Calculated properties

| formula | system | method | remark | result |
|---|---|---|---|---|
| amorphous InGaZnO4 of low density (5.24 g/cm³) | In atom (bonded to 5 O; 3.78 Å from the defect) at interstitial H (charge -1; as a hydroxyl; nearest metals Zn at 2.3 Å, Zn at 2.6 Å, In at 2.9 Å, In at 3.0 Å and In at 3.3 Å) | r2SCAN | such values missed their lab check, which had only other elements; a learned potential made the glass; metals trap two of the electrons, and in HSE06 such forms are almost never as stable as charge +1 | quadrupole coupling C_Q of ¹¹⁵In -346 MHz; field-gradient asymmetry η 0.63 |
| amorphous phase of In-Ga-Zn-O with 4:1:1 cation stoichiometry | In atom (bonded to 6 O; 3.87 Å from the defect) at an O vacancy (charge +2; the missing O was bonded to 2 In and 2 Zn; nearest metals In at 2.0 Å, Zn at 2.4 Å, In at 2.7 Å, Zn at 2.8 Å and In at 3.4 Å) | LAK on r2SCAN geometries | such values missed their lab check, which had only other elements; a learned potential made the glass; includes a lasting rearrangement of the glass | quadrupole coupling C_Q of ¹¹⁵In 113 MHz |
| amorphous In-Ga-Zn oxide (In:Ga:Zn = 5:1:3) | In atom (bonded to 6 O; 3.18 Å from the defect) at an O vacancy (charge 0; the missing O was bonded to 2 In and 1 Zn; nearest metals In at 1.4 Å, In at 2.1 Å, Zn at 2.2 Å, In at 3.2 Å and Zn at 3.3 Å) | LAK on r2SCAN geometries | such values missed their lab check, which had only other elements; a learned potential made the glass | quadrupole coupling C_Q of ¹¹⁵In -87 MHz |
| amorphous In$_{2}$O$_{3}$ | In atom (bonded to 5 O; 3.97 Å from the defect) at interstitial H (charge -1; as a hydroxyl; nearest metals In at 2.6 Å, In at 2.7 Å, In at 2.7 Å, In at 2.8 Å and In at 2.9 Å) | LAK on r2SCAN geometries | such values missed their lab check, which had only other elements; a learned potential made the glass; it may ionize in a larger cell; metals trap two of the electrons, and in HSE06 such forms are almost never as stable as charge +1 | quadrupole coupling C_Q of ¹¹⁵In -236 MHz |